{"compound": "Zr3MoSe2Te6", "space_group": "P2/m", "method": "rev-vdW-DF2", "computed band gap [eV]": 0.00}
{"compound": "Pb2CdSnTe4", "space_group": "R3m", "system": "at 2 GPa", "method": "SCAN", "remark": "doubtful: the gap is so narrow that the bands may be crossed or inverted", "computed band gap [eV]": 0.11}